Computed values

## Ti$_8$C$_4$N$_3$O (R-3m), B substituting for C (site 1 of 2), sublattice concentration 1/8
PBEsol results
density of states within about 0.4 eV of the Fermi level: 0.326 states/eV per atom

## ordered LaNiGe$_{0.5}$Si$_{0.5}$ (P4mm), Ga substituting for Si, sublattice concentration 1/4
r2SCAN+rVV10 results
density of states within about 0.4 eV of the Fermi level: 0.730 states/eV per atom

## BaRh$_2$GaAs (I4mm), Sn substituting for Ga, sublattice concentration 1/5
r2SCAN+SOC results
density of states within about 0.4 eV of the Fermi level: 0.357 states/eV per atom

## Hf5Ta2C7 (P-1), neutral Ta-on-Hf antisite (site 2 of 3), 28-atom cell
OFR2 results
density of states within about 0.4 eV of the Fermi level: 0.226 states/eV per atom